Simulation summary

Crystal, Symmetry, Functional, "⟨d_NN⟩ (Si site, 5-fold coordination) [angstrom]"
monoclinic IrPt2Si4, C2/m, DFT (r2SCAN), 2.467